DFT results

(H3O)SO3F [Pnma]
functional: r2SCAN+rVV10
dE_g/dP: 96.2 meV/GPa
calculated dE_g/d ln V: -1.55 eV
calculated change in the smallest direct energy gap per unit volumetric strain: -1.61 eV
inverse volume compressibility: 16.1 GPa

Ag5ZnIn [No. 123]
functional: r2SCAN
Ag 4d partial density of states at the Fermi level per eV per Ag atom: 0.052
Zn 3d partial density of states at the Fermi level per eV per Zn atom: 0.006
In 5s partial density of states at the Fermi level per eV per In atom: 0.12
In 5p partial density of states at the Fermi level per eV per In atom: 0.70